compound; symmetry; theory; result
Ag2ZnSnS3Te; Cm; MACE-MPA-0+D3(BJ) (machine-learned potential); lowest zone-center optical phonon frequency (negative if imaginary) 37.47 cm⁻¹
SrPtSe6; No. 2; r²SCAN; lowest zone-center optical phonon frequency (negative if imaginary) 31.75 cm⁻¹
Ga4Al2BP7; No. 160; GGA-PBEsol; "lowest zone-center optical phonon frequency (negative if imaginary) 47.74 cm⁻¹; average lattice thermal conductivity at room temperature 16.91 W m-1 K-1; lattice thermal conductivity κ⊥ (normal to c) at room temperature 18.05 W m-1 K-1; direction-averaged lattice contribution to the thermal conductivity at room temperature with every element isotopically pure 17.20 W m-1 K-1"
CdZn4Te5; No. 160; Stillinger-Weber (force field); lowest zone-center optical phonon frequency (negative if imaginary) 30.43 cm⁻¹